Computed values

1. film of Lu on ZnTe(110): r2SCAN meta-GGA specific interfacial energy -1.49 J/m²
2. CaZrO3(100)/RuO2(100) interface: r2SCAN+rVV10 (remark: this method missed its lab check) out-of-plane ε∞ of the film 4.32
3. Lu2Si2O7(010)/MgF2(110) interface: r2SCAN+rVV10 work of separation W_sep 0.95 J/m², minimum atom–atom distance between film and substrate 1.97 Å, interface dipole -1.02 eV
4. paratellurite-type TeO2(100)/K(110) interface: r2SCAN+rVV10 (remark: the interface didn't stay intact; this method failed its lab check) work of separation W_sep 2.96 J/m², work of adhesion (capped at twice the metal surface energy) 0.26 J/m², equilibrium contact angle 0 °
5. OsAl2(001)/Zr3GeO8(001) interface: r2SCAN+rVV10 with HSE06 band edges ΔEv (OsAl2 relative to Zr3GeO8) 3.85 eV, ΔEc (OsAl2 relative to Zr3GeO8) -0.83 eV
6. VZn3 on AlN(000-1): r2SCAN with HSE06 band edges (remark: this method failed its lab check) electron barrier height 3.27 eV, hole barrier height 2.34 eV
7. ReSi3 electrode on HfSiO4: r2SCAN meta-GGA (remark: a learned potential made the glass) vacuum work function of the separated metal slab 4.714 eV, ideal work of separation with unrelaxed surfaces 1.020 J/m²
8. PtAl(100)/RuIn3(001) interface: r2SCAN+rVV10 with HSE06 band edges (remark: this method failed a lab check: a barrier's change between two metals on one substrate) electron barrier height 0.46 eV, hole barrier height 0.10 eV
9. R-3m RbErO2(10-11) on I-42d CdGeAs2(110): r2SCAN+rVV10 work of separation W_sep 0.75 J/m², minimum atom–atom distance between film and substrate 1.94 Å, interface dipole -4.13 eV
10. Al-ended 211 MAX-type V2AlC(0001)/CoAl(110) interface: r2SCAN+rVV10 work of separation W_sep 3.65 J/m², work of adhesion (capped at twice the metal surface energy) 3.65 J/m², equilibrium contact angle 69 °, interfacial separation 2.14 Å
11. Ca2ZnN2(110)/Rb2S3(110) interface: r2SCAN+rVV10 with HSE06 band edges ΔEv (Ca2ZnN2 relative to Rb2S3) 0.75 eV, ΔEc (Ca2ZnN2 relative to Rb2S3) -0.05 eV
12. film of TaPt2 on H-terminated diamond(111): r2SCAN meta-GGA specific interfacial energy 1.00 J/m²
13. KTaO3/LaGaO3 heterojunction (substrate: KTaO3(001)): a dielectric-dependent hybrid + SOC (remark: this method failed a lab check: barrier for electrons) ΔEc (LaGaO3 relative to KTaO3) 1.746 eV
14. S-ended 211 MAX-type Ti2SC(0001)/Cu(111) interface: r2SCAN+rVV10 work of separation W_sep 1.89 J/m², work of adhesion (capped at twice the metal surface energy) 1.89 J/m², equilibrium contact angle 89 °, interfacial separation 2.12 Å
15. P63/mmc Ti3Al(0001) on R-3c TeO3(0001): r2SCAN+rVV10 with HSE06 band edges (remark: this method failed a lab check: a barrier's change between two metals on one substrate) electron barrier height 0.65 eV, hole barrier height 2.49 eV
16. Ta2N(0001)/ZrB12(111) interface: r2SCAN+rVV10 work of separation W_sep 8.69 J/m², minimum atom–atom distance between film and substrate 2.38 Å, Φ(Ta2N) − Φ(ZrB12) -1.12 eV